Simulation summary

Compound  Symmetry  System  Method  Remark  Result
intermetallic TiNbMoAl5  P4/mmm, No. 123  neutral aluminum vacancy defect (Vac_Al) (next to 6 Al, 2 Mo, 2 Nb and 2 Ti), 32-site supercell  rev-vdW-DF2  -  electronic density of states near the Fermi level (within about 0.4 eV) 0.581 states/eV per atom
Ca2Rh4GaSn3  C222  Bi substituting for Sn (4-fold site), 1 in 9  r2SCAN+rVV10  -  electronic density of states near the Fermi level (within about 0.4 eV) 0.464 states/eV per atom
intermetallic YZn2Al2  I4/mmm, No. 139  indium-for-aluminum substitution (In_Al), sublattice concentration 1/10  DFT (LDA)  -  electronic density of states near the Fermi level (within about 0.4 eV) 0.279 states/eV per atom
intermetallic V15Mn  Cmmm, No. 65  -  DFT-PBEsol  -  electronic density of states near the Fermi level (within about 0.4 eV) 1.474 states/eV per atom
BaTi4O6  P4/mmm  Mn substituting for Ti (4-fold site), 1 in 12  DFT-PBEsol  doubtful: the cell isn't fully relaxed  electronic density of states near the Fermi level (within about 0.4 eV) 0.388 states/eV per atom; spin polarization near EF -5.02 %; cell spin magnetic moment 1.263 μ_B; largest atomic spin magnetic moment 1.489 μ_B
intermetallic Ca4PdAu2Ag  R-3m, No. 166  neutral palladium vacancy defect (Vac_Pd), 32-site supercell  hybrid DFT (HSE06)  -  electronic density of states near the Fermi level (within about 0.4 eV) 0.496 states/eV per atom
RbCoO6I  P312, No. 149  -  DFT (LDA)  -  electronic density of states near the Fermi level (within about 0.4 eV) 0.409 states/eV per atom; spin polarization near EF -73.71 %; largest atomic spin magnetic moment 0.706 μ_B
Ba4Au3Al  Pmm2  neutral Al vacancy, 32-atom cell  DFT-PBEsol  -  electronic density of states near the Fermi level (within about 0.4 eV) 0.792 states/eV per atom
intermetallic Pd3NiGa4  R3, No. 146  -  DFT (r2SCAN)  -  electronic density of states near the Fermi level (within about 0.4 eV) 0.302 states/eV per atom
CaCuO2 (calcium copper oxide)  P4/mmm, No. 123  cadmium-for-copper substitution (Cd_Cu), sublattice concentration 1/8  hybrid DFT (HSE06)  -  electronic density of states near the Fermi level (within about 0.4 eV) 0.120 states/eV per atom
intermetallic Ir8Ag5Rh  Amm2, No. 38  -  hybrid DFT (HSE06)  -  electronic density of states near the Fermi level (within about 0.4 eV) 0.608 states/eV per atom
tetragonal YSi2  -  magnesium-for-silicon substitution (Mg_Si), sublattice concentration 1/20  r2SCAN+SOC  -  electronic density of states near the Fermi level (within about 0.4 eV) 0.399 states/eV per atom